HSE gives silicon-site hafnium in beta-Si3N4 in P6_3/m (charge -1, spin 1/2, about Cs symmetry, nucleus: Si with 4 N at 1.68 to 1.78 Å, 2.9 Å from the atom with the most spin, mean of 2 alike) (remark: the isotropic part lacks core polarization) an eigenvalue of A(²⁹Si) closest to zero of 7.70 MHz, a middle principal silicon-29 HFC value by magnitude of 8.07 MHz and a largest-magnitude principal component of A(²⁹Si) of -11.5 MHz. HSE predicts that a vacancy of Si next to interstitial H in zinc-blende SiGe in F-43m (an ordered alloy, charge 0, spin 1/2, about Cs symmetry, nucleus: Si with 4 Ge at 2.40 to 2.41 Å, 2.4 Å from the atom with the most spin, mean of 2 alike) (remark: the isotropic part lacks core polarization) has an eigenvalue of A(²⁹Si) closest to zero of -1.74 MHz, a middle principal silicon-29 HFC value by magnitude of -4.00 MHz and a largest-magnitude principal component of A(²⁹Si) of -15.0 MHz. HSE gives a substitutional boron dopant complexed with a substitutional nitrogen dopant in diamond cubic Si (charge -1, spin 1/2, about C3v symmetry, nucleus: Si with 4 Si at 2.36 to 2.38 Å, 3.78 Å from the atom with the most spin, mean of 6 alike) (remark: sensitive to the k-mesh; the isotropic part lacks core polarization) an eigenvalue of A(²⁹Si) closest to zero of -10.5 MHz, a middle principal silicon-29 HFC value by magnitude of -10.8 MHz and a largest-magnitude principal component of A(²⁹Si) of -13.8 MHz. HSE predicts that carbon-site nitrogen complexed with a vacant carbon site in beta-SiC (3C polytype, charge 0, spin 1/2, about Cs symmetry, nucleus: Si with 4 C at 1.88 to 1.89 Å, 3.05 Å from the atom with the most spin, mean of 2 alike) (remark: the isotropic part lacks core polarization) has an eigenvalue of A(²⁹Si) closest to zero of -8.05 MHz, a middle principal silicon-29 HFC value by magnitude of -8.24 MHz and a largest-magnitude principal component of A(²⁹Si) of -12.2 MHz. HSE gives interstitial iridium in α-quartz SiO2 in P3_221 (charge +1, spin 1, about C2 symmetry, nucleus: Si with 4 O at 1.60 to 1.63 Å, 3.4 Å from the atom with the most spin, mean of 2 alike) (remark: the isotropic part lacks core polarization) an eigenvalue of A(²⁹Si) closest to zero of 0.48 MHz, a middle principal silicon-29 HFC value by magnitude of 1.53 MHz and a largest-magnitude principal component of A(²⁹Si) of 1.59 MHz. HSE gives a vacant oxygen site complexed with interstitial hydrogen in sinoite (Si2N2O) (charge -2, spin 1/2, about C1 symmetry, nucleus: Si with 3 N at 1.79 to 1.83 Å and 1 Si at 2.29 Å, 2.29 Å from the atom with the most spin) (remark: the isotropic part lacks core polarization) an eigenvalue of A(²⁹Si) closest to zero of -96.2 MHz, a middle principal silicon-29 HFC value by magnitude of -105 MHz and a largest-magnitude principal component of A(²⁹Si) of -159 MHz.